Calculated properties

* orthorhombic YAlN2 (space group Pna21, orthorhombic): optB88-vdW mean electron mass 0.83 electron masses
* orthorhombic Ta4Cr3 (space group Cmmm, orthorhombic), substitutional Nb impurity at the Ta site (Nb_Ta) (15-fold site), 1 out of 16: r²SCAN+SOC density of states within about 0.4 eV of the Fermi level 0.781 states/eV per atom
* rhombohedral Y8C3NSe4 (space group R-3m, rhombohedral): r²SCAN+D3(BJ)-ATM density of states within about 0.4 eV of the Fermi level 0.167 states/eV per atom
* orthorhombic WSSe (space group Pnnm, orthorhombic): HSE06+D3 lattice constant a 5.535 Å, lattice constant b 12.93 Å, lattice constant c 3.204 Å, density 8.541 g/cm³, mean distance to the nearest neighbour 2.428 Å, mean distance from W to its 6 nearest neighbours 2.452 Å
* HfTa4C5 (space group I4/m): LDA computed band gap 0.00 eV
* β-Y2NCl3 (space group C2/m), I substituting for Cl (site 2 of 3), 1 in 18: r²SCAN lattice constant a 16.94 Å, lattice constant b 3.818 Å, lattice constant c 11.06 Å, mean distance from the doped site to its 3 nearest neighbours 3.144 Å, change in volume per atom 8.312 %
* K2CdP2O7 (space group C2/c): HSE06 (remark: doubtful: it includes the strain energy of another functional's geometry) energy of formation -2.27 eV per atom
* triclinic In7P2Sb5 (space group P1, triclinic), neutral missing In atom (v_In) (site 2 of 7), supercell size: 28 atoms: r²SCAN+D3(BJ)-ATM computed gap between filled and empty levels 0.000 eV
* (1 0 0) orthorhombic CsNaPtAs2 surface (space group Cmcm, orthorhombic), thickness t = 10.2 Å: HSE06 computed smallest direct gap 0.860 eV
* rhombohedral ordered Mg0.25Cd0.5Hg0.25Te (space group R3m, rhombohedral): HSE06 volume 34.9 Å³ per atom
* (11-20) rhombohedral BaNiGa2 surface (space group R-3m, rhombohedral), thickness t = 10.4 Å: WC work function 3.00 eV
* (0 1 0) orthorhombic Ti3VO8 surface (space group Immm, orthorhombic), thickness t = 9.7 Å: r²SCAN mean distance to the nearest neighbour 1.861 Å, distance between the film's outermost nuclei 8.952 Å, shortest distance between two atoms 1.743 Å
* Nb2WMo2S10, free-standing 2D crystal: PBEsol work function 5.91 eV
* tetragonal CuZnCr4S8 (space group I-4m2, tetragonal), neutral missing S atom (v_S) (next to 3 Cr and 1 Cu), supercell size: 28 atoms: PBEsol density of states within about 0.4 eV of the Fermi level 0.267 states/eV per atom, spin polarisation near the Fermi level 83.13 %, net spin moment of the cell 23.96 μB, largest spin moment on one atom 2.841 μB
* α-TeO2 (space group P41212), V substituting for Te, 1 in 8: r²SCAN+SOC net spin moment of the cell 0.998 μB, largest spin moment on one atom 0.905 μB, largest orbital moment on one atom, in size 0.003 μB
* rhombohedral LiOsF6 (space group R-3, rhombohedral), substitutional Cl impurity at the F site (Cl_F), with 4.17% chlorine: r²SCAN lattice constant a 5.159 Å, lattice constant c 13.75 Å, mean distance from the doped site to its 2 nearest neighbours 2.356 Å, change in volume per atom 6.331 %